[transition-state theory on optB88-vdW//r2SCAN+rVV10] clean TiN(100) surface, reaction RuO4 → RuO3* + O* at a full inhibitor layer of isopropanol (bound by iPrOH → C3H7O* + ½ H2; 5.0 per nm²), less one molecule per cell,, surface cell area 1.78 nm², p = 10 Pa (remark: not checked against measurements; from a constrained structure, not a true saddle; its electronic state is in doubt; with estimated vibrations): log10 of the reaction probability per collision (250 °C) = 0.0
[PBE0-D3(BJ)/SMD//B3LYP-D4 with no outer waters] ligand exchange [Ge(OH)6]²⁻ + H4SiO4 → [Ge(H2SiO4)(OH)4]²⁻ + 2 H2O in water, ligand, in any protonation state: silicate (remark: not checked against measurements, and ωB97M-V/SMD's mean absolute error on binding constants is 8.1 log units): log10 of the equilibrium constant at 25 °C = 7.5